DFT results

| compound | space group | method | magnetization M [Bohr magnetons per atom] |
|---|---|---|---|
| orthorhombic MoAl4 | Immm, #71 | PBEsol | 0.08 |